DFT results

Nb12IrGa3 (Pmmm, no. 47); r2SCAN; E_f: -0.32 eV atom⁻¹
ErZn5 (P63/mmc, no. 194); r2SCAN; E_f: -0.32 eV atom⁻¹
Li2AgSn2 (I41/amd, no. 141); r2SCAN; E_f: -0.33 eV atom⁻¹
Ti4Fe3Rh (P4/mmm, no. 123); r2SCAN; E_f: -0.39 eV atom⁻¹
RbAm(CO3)2 (C2/c, no. 15); r2SCAN; E_f: -2.14 eV atom⁻¹
In3AsSe3 (Cm); r2SCAN+rVV10; E_f: -0.57 eV atom⁻¹
MnAu12Al6 (R-3, no. 148); r2SCAN; E_f: -0.30 eV atom⁻¹
C10H18O5 (C2, no. 5); r2SCAN+rVV10; E_f: -0.38 eV atom⁻¹